DFT results

- the reaction Hf(NH3)Cp2Cl2* → Hf(NH3)Cp2Cl* + Cl* on Hf/N-terminated HfN(100): r2SCAN+rVV10//rev-vdW-DF2 (remark: the same calculation in rev-vdW-DF2 missed its lab check; no saddle, as the path falls straight to the products) barrier along the proposed path, relative to the adsorbed reactant 0.33 eV
- dissociation of adsorbed SiHCl3 into SiCl3* and H* on Si-terminated NiSi2(111) bearing 5.2 CH2CHCH2 per nm², 1.15 nm² of surface per periodic cell: RPBE//rev-vdW-DF2 (remark: the surface itself rearranges; the layer has a lower arrangement that the search missed; the search may have missed a lower arrangement of the layer; no saddle was found on the path; the reactant is unbound in this method, so this means little) barrier along the proposed path, relative to the adsorbed reactant 1.46 eV
- reaction Ir(C2H4)2(Cp)* → Ir(C2H4)(Cp)* + C2H4* on Ir(111) precovered with 1.2 (Cp) per nm², 1.61 nm² of surface per periodic cell: RPBE//rev-vdW-DF2 (remark: no saddle was found on the path; the reactant is unbound in this method, so this means little) barrier along the proposed path, relative to the adsorbed reactant 1.72 eV
- reaction AlH(Cp)* → Al(Cp)* + H* on Al/Cu-terminated θ-CuAl2(101): RPBE//rev-vdW-DF2 (remark: no saddle, as the path falls straight to the products) barrier along the proposed path, relative to the adsorbed reactant 0.23 eV
- Si2H6* splitting into 2 SiH3* on Si-terminated NbSi2(10-12) precovered with 5.2 I per nm², 1.53 nm² of surface per periodic cell: rev-vdW-DF2 (remark: this method missed its lab check on clean surfaces' barriers; the surface itself rearranges; an adsorbed state may be short-lived; the layer rearranges into a higher form than its reference, and a lower one may exist; no saddle, and the path may rise further) barrier along the proposed path, relative to the adsorbed reactant 1.55 eV
- reaction Sc(Me-amd)Cp2* → Sc(Me-amd)(Cp)* + (Cp)* on Al/Sc-terminated Al3Sc(111) precovered with 2.5 CH3CH(CH2)CH3 per nm², 2.03 nm² cell, Me-amd: N,N'-dimethylacetamidinate: RPBE//rev-vdW-DF2 (remark: the barrier may be far too high, as the path may not begin at the reactant's lowest pose; the barrier may be far too high, as the top wasn't joined to the reactant; no saddle, as the path falls straight to the products; the reactant is unbound in this method, so this means little) barrier along the proposed path, relative to the adsorbed reactant 1.89 eV
- the reaction AlH3Cl* → AlH2Cl* + H* on Mo(110): rev-vdW-DF2 (remark: this method missed its lab check; a bond is so stretched that an adsorbate may be little more than its pieces; the path may not begin at the reactant's pose; no saddle was found on the path) barrier along the proposed path, relative to the adsorbed reactant 0.04 eV